## Co2 Fe1 Mn1 Pt6 (space group P2$_1$/m, No. 11)
GGA-PBEsol results
remark: not the ground state
mean distance from the Pt site to its 12 nearest neighbours: 2.695 Å

## Fe1 Ni1 Pd1 Pt1 (space group P2/m, No. 10)
GGA-PBEsol results
mean distance from the Pt site to its 12 nearest neighbours: 2.650 Å